First-principles data

AlH2Cl* → AlHCl* + H* on θ-CuAl2(101) (Al/Cu-terminated) by r²SCAN+rVV10//rev-vdW-DF2 (remark: this method puts whole depositions too far uphill) → reaction energy (each species adsorbed separately) -0.29 eV
Si(100)-2×1 with the dangling bond of every dimer atom saturated by one Br, etch step (*Si)SiBr3 + Cl2(g) → *SiCl + SiBr3Cl(g) (Cl2 breaking the last Si-Si back bond; once the site has reacted with 2 Br2), 1.18 nm² cell by HSE06-D3(BJ)//r²SCAN+rVV10 (remark: not checked against measurements; includes the strain of a crowded layer; may include the relief of strain in an etched pit) → reaction energy (from the separated reactants to the separated products) -4.80 eV
the reaction CH3CH2CHC* → CH3CHCHC* + H* on Si-terminated HfSi(210) (axes b < c < a) by rev-vdW-DF2 (remark: not checked against measurements) → reaction energy (each species adsorbed separately) 0.01 eV
dissociation of adsorbed SiI3OCH3 into adsorbed CH3O and SiI3 on Si-terminated ZrSi2(021) (lattice parameters c < a < b) by optB88-vdW//rev-vdW-DF2 (remark: not checked against measurements) → reaction energy (each species adsorbed separately) -1.36 eV
α-phase Al2O3(0001) surface after hydroxylation, with an areal density of bridging OH of 15.3 nm⁻², reaction O-H* + (O)2Al(OiPr)* → (O)3Al* + iPrOH (later ligand exchange; following O-H* + AlMe2(OiPr) → O-AlMe(OiPr)* + CH4 and then O-H* + O-AlMe(OiPr)* → (O)2Al(OiPr)* + CH4; the grafted Al is bonded to two O and one OH of the surface), 1.37 nm² cell by HSE06-D3(BJ)//r²SCAN+rVV10 (remark: not checked against measurements) → reaction energy (to the separated products) 1.81 eV, reaction energy (to the adsorbed products, before desorption) 0.42 eV, desorption energy of the gaseous product 1.38 eV
amorphous Si2N2O with 1.7 NH2, 3.4 OH and 3.4 NH per nm², etch step (*O)2Si(OH)2 + H2O(g) → (*O)Si(OH)3 + *OH (H2O breaking the Si-O back bond, with a neighbouring group of the surface as the proton's relay; once the site has reacted with 1 H2O), at the Si that starts bonded to O at 1.60, O at 1.63, O at 1.63 and O at 1.63 Å, whose 1.63 Å bond breaks, 1.18 nm² cell by rev-vdW-DF2//r²SCAN+rVV10 (remark: not checked against measurements; its edge-sharing tetrahedra may be unusually reactive; one patch of a glass that a learned potential made; one site of one small amorphous model; the surface is metastable, as it has a lower form) → reaction energy (from the separated reactants to the product) -0.44 eV
GaSb (110) surface, no adsorbates, etch step (*Sb)2(*SbH)GaBr → the surface without it + GaBr(g) (GaBr leaving; once the site has reacted with 1 HBr), 1.58 nm² cell by HSE06-D3(BJ)//r²SCAN+rVV10 (remark: not checked against measurements; it's only for a move to another site) → reaction energy (to the adsorbed products, before desorption) 1.23 eV
diamond(001)-2×1, otherwise covered with H, reaction PH2* → PH* + H* (decomposition of an adsorbed fragment; the group's H moves to a surface C atom that is bonded to its site) at the two atoms of one dimer (C-PH2 and bare C), 1.01 nm² cell by HSE06-D3(BJ)//r²SCAN+rVV10 (remark: not checked against measurements) → reaction energy -1.08 eV
a-HfAl2O5, reaction Al-O + HCl → Al-Cl + H-O of one molecule with one Al-O bond, at one 1.85 Å bond picked as typical, with the attacked Al bonded to 4 O, and the leaving O to 3 Al at angles of 119° and 121° to the bond by r²SCAN on r²SCAN+rVV10 geometries (remark: the same calculation in r2SCAN+rVV10 missed its lab check on reaction energies; a learned potential made the glass; other bonds change too; the search is unsure in glasses with a metal; the molecule falls apart with no barrier; includes a lasting rearrangement of the glass) → reaction energy (from the free gas and the empty glass, negative if favourable) 2.09 eV
Ta(110) with a terrace F coverage of 0.8 nm⁻², etch step *TaF3 + *F → TaF4(g) (the Ta is an adatom, and takes F from the terrace), 1.23 nm² cell by RPBE//r²SCAN+rVV10 (remark: not checked against measurements; its electronic state is in doubt) → reaction energy (to the adsorbed products, before desorption) -0.32 eV
surface decomposition of AlH(CH3)2* to Al(CH3)2* + H* on the Al termination of Ni2Al3(10-11) by optB88-vdW//rev-vdW-DF2 (remark: this method puts whole depositions too far uphill) → reaction energy (each species adsorbed separately) 0.12 eV
reaction Ta(NH2)Cp2* → TaCp2(NH)* + H* on N-terminated ε-TaN(10-11) by RPBE//rev-vdW-DF2 (remark: this method puts whole depositions too far uphill) → reaction energy (each species adsorbed separately) -1.00 eV
amorphous Si3N4 terminated with 4.3 F atoms and 4.3 NH groups per nm², etch step (*N)2(*NH)SiF + F2(g) → (*N)2SiF2···*NHF (F2 adding across the Si-N back bond (to *NH)), at the Si that starts bonded to F at 1.59, N at 1.69, N at 1.80 and N at 1.84 Å, 1.16 nm² cell by rev-vdW-DF2//r²SCAN+rVV10 (remark: not checked against measurements; one patch of a glass that a learned potential made; one site of one small amorphous model; the surface is metastable, as it has a lower form) → reaction energy (from the separated reactants to the product, at the best site found) -2.09 eV
conversion of adsorbed Si2H6 to adsorbed SiH3SiH2 plus adsorbed hydrogen on Ir(211) covered beforehand by 1.6 hfac per nm², 1.82 nm² cell, hfac: hexafluoroacetylacetonate by optB88-vdW//rev-vdW-DF2 (remark: not checked against measurements; it may split as it lands; a bond is so stretched that an adsorbate may be little more than its pieces) → reaction energy (each species adsorbed separately) -2.34 eV
α-quartz SiO2(0001) with 9.7 F per nm², etch step (*O)SiF3 + *Si-F → *O-*Si + SiF4(g) (SiF4 leaving, with a neighbour's F; once the site has reacted with 1 HF), 1.44 nm² cell by HSE06-D3(BJ)//r²SCAN+rVV10 (remark: not checked against measurements; the atom is taken from another neighbour than the equation's) → reaction energy (to the separated products, at the best site found) 2.09 eV
step H2* + Cl* → HCl* + H* on Mo(321) with a preadsorbed Cl coverage of 7.2 nm⁻², 1.11 nm² cell by optB88-vdW//rev-vdW-DF2 (remark: not checked against measurements) → reaction energy (each species adsorbed separately) 1.06 eV
the reaction MoF3* → MoF2* + F* on Mo/Si-terminated tetragonal MoSi2(110) by r²SCAN+rVV10//rev-vdW-DF2 (remark: this method puts whole depositions too far uphill) → reaction energy (each species adsorbed separately) 0.26 eV
reaction SiCl* → Cl* + Si* on Ni-terminated δ-Ni2Si(100) (axes b < a < c) precovered with 3.8 SiCl per nm², 1.05 nm² cell by RPBE//rev-vdW-DF2 (remark: not checked against measurements) → reaction energy (each species adsorbed separately) 0.07 eV
4H-SiC(000-1), with one F on each top C atom, etch step (*Si)3CF + HF(g) → (*Si)2CHF + *SiF (HF breaking the C-Si back bond), 0.98 nm² cell by rev-vdW-DF2//r²SCAN+rVV10 (remark: not checked against measurements; on the hexagonally stacked one of this polytype's two terraces; other bonds change too) → reaction energy (from the separated reactants to the product) 2.28 eV
CH2NH* dissociation into CH2N* + H* on ScSi(010) (Sc/Si termination, c < a < b setting) by optB88-vdW//rev-vdW-DF2 (remark: not checked against measurements) → reaction energy (each species adsorbed separately) -0.24 eV
hydrogenated a-SiC containing 42 atom % H (Si40C44H60 supercell), reaction Si-H + H2S → Si-SH + H2 of one molecule with one Si-H bond, mean over 3 typical bonds by rev-vdW-DF2 on r²SCAN+rVV10 geometries (remark: the same calculation in r2SCAN+rVV10 missed its lab check on reaction energies; the glass is a bond-switching model) → reaction energy (from the free gas and the empty glass, with the by-product removed to the gas, negative if favourable) 0.32 eV
the reaction Si3H8* → SiH3SiHSiH3* + H* on Co/Si-terminated CoSi(100) precovered with 3.2 Me-amd per nm², 1.56 nm² cell, Me-amd: N,N'-dimethylacetamidinate by RPBE//rev-vdW-DF2 (remark: not checked against measurements; it may split as it lands; the layer rearranges into a lower form than its reference; the layer has a lower arrangement that the search missed) → reaction energy (each species adsorbed separately) 1.15 eV
(10-10)-oriented AlN functionalized with a single NH2 at every surface Al site and a single H at every surface N site, reaction N-AlCl2* + NH3 + NH3 → N-AlCl(NH2)* + NH3·HCl (co-reactant's ligand exchange; following N-H* + AlCl3 → N-AlCl2* + HCl; the grafted Al is bonded to one N and two NH2 of the surface), 0.93 nm² cell by HSE06-D3(BJ)//r²SCAN+rVV10 (remark: not checked against measurements; other bonds change too) → reaction energy (from the separated reactants to the adsorbed products, before desorption) -0.53 eV
elementary step BH2* + * → BH* + H* on Pt(111) by rev-vdW-DF2 (remark: not checked against measurements) → reaction energy (each species adsorbed separately) -0.72 eV